With rev-vdW-DF2, we obtain for Rh(acac)(CO)₂* → Rh(acac)(CO)* + CO* on Rh(111) with 15.9 Zn per nm² preadsorbed (1.57 nm² cell, acac: acetylacetonate) a Rh-C distance in the transition state (breaking bond) of 2.73 Å, a magnitude of the transition state's imaginary frequency (rigid slab) of 62 cm-1, a net Bader charge on the adsorbate in the transition state of -0.70 e and a zero-point correction to the forward barrier of -0.06 eV.